DFT results

crystal & space group & functional & result \\
\hline
intermetallic LaY2In9 & P4/mmm & DFT-r2SCAN & elastic constant (C11) 95.0 GPa; elastic constant (C12) 40.0 GPa; elastic constant (C13) 40.3 GPa; elastic constant (C33) 95.0 GPa; elastic constant (C44) 31.3 GPa; elastic constant (C66) 29.8 GPa \\
zirconium gold sulfide Zr3AuS & Cmcm & DFT-r2SCAN & reflectance (450 nm) 49 %; reflectance (550 nm) 53 %; reflectance (633 nm) 56 %; reflectance (650 nm) 57 % \\